r2SCAN meta-GGA run on Pr2Ta3O8Se2 in Pnnm finished: mean Bader effective charge QB of Pr = 2.21 e, mean Bader effective charge QB of Ta = 2.70 e, mean Bader effective charge QB of O = -1.30 e, mean Bader effective charge QB of Se = -1.06 e
r2SCAN meta-GGA run on Zr2TiZn2 intermetallic in Cmmm, #65 finished: mean Bader effective charge QB of Zr = 0.81 e, mean Bader effective charge QB of Ti = 0.41 e, mean Bader effective charge QB of Zn = -1.01 e
r2SCAN+U run on rubidium iron fluoride RbFeF3 in Cmmm, #65 finished: mean Bader effective charge QB of Rb = 0.90 e, mean Bader effective charge QB of Fe = 1.59 e, mean Bader effective charge QB of F = -0.83 e
r2SCAN+rVV10 run on C3H6IN3S2 in C2/c finished: mean Bader effective charge QB of C = 0.68 e, mean Bader effective charge QB of H = 0.36 e, mean Bader effective charge QB of N = -1.31 e, mean Bader effective charge QB of S = 0.21 e, mean Bader effective charge QB of I = -0.70 e